DFT results

trigonal ScMgRh2Ga2 (space group P-3m1, no. 164) / r²SCAN / per-atom electron population of the occupied Ga(4p) states: 2.4 / DOS-weighted average of E − E_F over occupied Ga 4p states: -3.27 eV